{"compound": "clean m-HfO₂(-111) surface with an adsorbed Re_5 cluster", "system": "lowest heaped or upright form", "method": "r2SCAN+rVV10", "minimum Re-Re interatomic distance in the cluster [Å]": 2.24, "d_min to surface O [Å]": 1.94, "Σq_Bader over the cluster atoms [e]": 0.53, "Σm_Hirshfeld over the cluster atoms (spin only) [μB]": 0.7, "energy to detach the cluster from the support with its shape held frozen (positive if bound) [eV]": 9.21}